Cs2SnHg2Te4 [C2/m] was studied in r²SCAN, where its average volume per atom equals 38.8 Å3/atom.